| Formula | System | Method | GS spin multiplicity |
|---|---|---|---|
| gaseous W(CO)3(NH3) | name: amminetricarbonyltungsten | ωB97M-V//ωB97X-D3(BJ) | 1 |
| gaseous TiH⁺ | cation of: titanium monohydride | ωB97M-V//ωB97X-D3(BJ) | 3 |